Simulation summary

MnB₂O₄ (space group #40); r²SCAN+U; volume: 8.4 Å3/atom
TlHgF₂ (space group #12); r²SCAN+rVV10; formation enthalpy: -1.60 eV atom⁻¹
Fe₂ScVO₆ (space group #146), start: HSE06; G₀W₀@HSE06; G₀W₀(HSE06) fundamental gap: 2.18 eV; minimum spin-conserving direct band gap (HSE06+G0W0): 2.23 eV; spin splitting of the conduction band edge (HSE06+G0W0): 1.77 eV; energy separation between spin-up and spin-down valence band maxima from one-shot GW on HSE06: 1.78 eV
CoNiAl₂ (space group #123); r²SCAN; magnetization M: 0.26 μB per atom
Cs4CdAs2 (space group R-3m); HSE06; calculated direct band gap: 1.44 eV
TiGeSi₄O₁₂ (space group #82); r²SCAN; formation enthalpy: -2.81 eV atom⁻¹
LiC₃O₆(PF₆) (space group #148); r²SCAN; volume: 13.5 Å3/atom
Ag3Hg2In3Te8 (space group P-4); HSE06; calculated direct band gap: 0.70 eV
RbSc₂F₇ (space group #123); HSE06; formation enthalpy: -3.94 eV atom⁻¹
Cs2AgAuBr6 (space group I4/mmm); r²SCAN+rVV10; magnetization M: 0.00 μB per atom
elemental mercury (space group #191); r²SCAN; magnetization M: 0.00 μB per atom
SnTa₂O₆ (space group #15), gap: G0W0, wavelength: 589, thickness: 500; r²SCAN+rVV10 with independent particles and G0W0's gap, at 589 nm; real part of the refractive index at 589 nm (provided the direct gap exceeds the photon energy): 2.31; refractive-index anisotropy Δn at 589 nm (when below the direct energy gap): 0.158